First-principles data

Cleavage fracture on a (111) plane decorated with Mo_Ir substitutional defects in iridium (space group Fm-3m) (3.91 Mo atoms/nm² (1 per 4 primitive surface cells), charge-neutral supercell, cleaved between atomic layers 2.22 Å apart) was studied in RPBE on rescaled r2SCAN geometries (remark: not checked against measurements), where its change in the rigid work of separation per Mo atom (from the pure crystal's) equals 0.53 eV, its peak traction (in rigid separation, estimated at r2SCAN's peak opening) equals 38.6 GPa and its relative change in the peak traction (from the pure crystal's, estimated at r2SCAN's peak opening) equals 3.6 %.